DFT results

When the bound vacancy–phosphorus pair in Pd (space group Fm-3m, cubic) (P coordinated by 8 Pd) is calculated with r2SCAN+rVV10 on rescaled r2SCAN geometries (remark: not checked against measurements; run without spin, though r2SCAN would give the crystal moments), the interstitial P–vacancy binding energy without zero-point correction (positive = attractive) is 1.15 eV and the trapping energy of interstitial phosphorus at the vacancy (positive if trapping is favourable, including r2SCAN zero-point energy) is 1.20 eV.
When the V_Ti–P complex in Ti2AlC (space group P63/mmc, hexagonal) (P with 5 Ti and 7 Al neighbors, one Al leaving its site to form the antisite Al_Ti) is calculated with r2SCAN+rVV10 on rescaled r2SCAN geometries (remark: not checked against measurements; the lone vacancy reconstructs, with one Al atom moved from its own site to a site of Ti), the interstitial P–vacancy binding energy without zero-point correction (positive = attractive) is 2.92 eV and the trapping energy of interstitial phosphorus at the vacancy (positive if trapping is favourable, including r2SCAN zero-point energy) is 2.95 eV.
When the V_C–P complex in WC (space group P-6m2, hexagonal) (P coordinated by 6 W and 8 C) is calculated with PBEsol on rescaled r2SCAN geometries (remark: not checked against measurements; the small cell strains the interstitial, raising its energy), the interstitial P–vacancy binding energy without zero-point correction (positive = attractive) is 7.41 eV and the trapping energy of interstitial phosphorus at the vacancy (positive if trapping is favourable, including r2SCAN zero-point energy) is 7.41 eV.